- α-cristobalite SiO2(101) with 4.9 single silanols per nm², band of the torsion of NH2 bonded to Mo (mixed with the skeletal bend at Mo bonded to two Cl, N and two O; wag of NH2 bonded to Mo; one mode per cell) at the reacting site after the step O-MoOCl3* + NH3 → O-MoOCl2(NH2)* + HCl (earlier: MoOCl4 binds at O-H and loses Cl as HCl), 1.6 nm² cell: GGA-PBEsol (remark: such values missed their lab check in r2SCAN+rVV10; the product may have lower forms; less sure, as it couples to atoms that were held) vibrational frequency in the harmonic approximation 440 cm^-1
- β-Si₃N₄(0001) with NH₂ and NH coverages of 6.0 and 6.0 nm⁻², band of the antisymmetric Si-N stretch of NH bonded to two Si (the higher in wavenumber of 2 such; one mode per cell) at the reacting site after the step N-H* + Si(nPr)Cl3 → N-Si(nPr)Cl2* + HCl, cell area 1.5 nm²: r²SCAN+rVV10 (remark: such values missed their lab check in r2SCAN+rVV10; the product may have lower forms) vibrational frequency in the harmonic approximation 1024 cm^-1
- Si(100)-(2×1) surface made up of H–Si–Si–NH₂ dimers with all NH₂ groups on one side of the row, band of the Si-N stretch of NH2 bonded to Si (3 modes per cell) at the reacting site after the step N-H* + MoO2Cl2 → N-MoO2Cl* + HCl, cell area 1.2 nm²: rev-vdW-DF2 (remark: the product may have lower forms) intensity-weighted average harmonic wavenumber 781 cm^-1
- uncovered (0001) face of ruthenium, gain peak (mostly the antisymmetric C-H stretch of CH3 bonded to C; the higher in wavenumber of 2 such) in the infrared difference spectrum (after less before, reacting groups only, field normal to the surface, 20 cm-1 line width) of the step SiH3(NiPr2) → SiH3* + NiPr2*, cell area 1.0 nm²: r²SCAN+rVV10 (remark: such values missed their lab check in r2SCAN+rVV10; the product may have lower forms) vibrational frequency in the harmonic approximation 3128 cm^-1